Computed values

Calculations on CsInCdCl6 (P312, no. 149) with PBEsol+D3(BJ) yield a formation energy from the elements of -1.5 eV atom⁻¹.

Calculations on Ti2FeF9 (P-3m1, no. 164) with PBEsol yield a formation energy from the elements of -3.0 eV atom⁻¹.

With SevenNet-0 (machine-learned potential), we obtain for BiInSe2 (R-3m, no. 166) a formation energy from the elements of -0.4 eV atom⁻¹.

With SevenNet-l3i5 (machine-learned potential), we obtain for Cu4IrNiAl6 (P4mm, no. 99) a formation energy from the elements of -0.4 eV atom⁻¹.

With SevenNet-l3i5 (machine-learned potential), we obtain for Rb4F3Br (Pmmm) a formation energy from the elements of -2.4 eV atom⁻¹.

With BEEF-vdW, we obtain for Ni3GeS2 (P6_3/mmc, no. 194) a formation energy from the elements of -0.2 eV atom⁻¹.

With r2SCAN, we obtain for CuBeSe2 (I-42d, no. 122) a formation energy from the elements of -0.5 eV atom⁻¹.

With r2SCAN, we obtain for BaCdZnBi2 (Cmc21) a formation energy from the elements of -0.4 eV atom⁻¹.

With HSE06, we obtain for AlGaSnBi2 (P4/nmm, no. 129) (remark: doubtful: it includes the strain energy of another functional's geometry) a formation energy from the elements of 0.2 eV atom⁻¹.

With r2SCAN, we obtain for TiMnRh2 (P4/mmm, no. 123) (remark: not the ground state; doubtful: it relaxed to a cell whose proportions differ from the given one's by over 8%) a formation energy from the elements of -0.7 eV atom⁻¹.

With r2SCAN, we obtain for Co5B2 (C2/c, no. 15) (remark: doubtful) a formation energy from the elements of -0.1 eV atom⁻¹.

With rMS-RPBEl, we obtain for HfZr4Ag (P4/mmm, no. 123) a formation energy from the elements of 0.0 eV atom⁻¹.